Calculated properties

Compound  Space group  System  Theory  Calculated lowest direct bandgap [eV]
Ti2PtNiGe2  R3m  +2% uniaxial strain along [0001], other dimensions held  DD-r2SCANH  1.521
SeS  P1, triclinic  biaxially strained by +3% in the (010) plane, cell otherwise fixed  HSEsol  2.576